tetragonal ordered Mg0.25Cd0.75Te (#121) by OFR2 → formation energy -0.59 eV/atom
orthorhombic Ag2Y3 (#65) by r²SCAN → formation energy -0.21 eV/atom